Computed values

Task: estimate the HSE06 result for BaSi4O9 in C2.
Answer: calculated E_gap 6.21 eV

Task: estimate the HSE12s result for LaAgSi2 in Cmcm.
Answer: calculated E_gap 0.00 eV